DFT results

| compound | symmetry | case | functional | calculated band gap [eV] | experiment |
|---|---|---|---|---|---|
| kesterite-type CZTSe | - | under biaxial strain of -0.75% in the (001) plane | LAK | 0.40 | unstrained Cu2ZnSnSe4 (I-4): band gap 1.04 eV |
| InAlN2 | P-4m2 | - | GW (G0W0 from PBE) | 1.82 | Al0.5In0.5N (alloy, wurtzite, P63mc): optical gap 2.56 eV (film, sputtered on sapphire, degenerate n-type 10^20-10^21 cm-3, Burstein-Moss shifted) |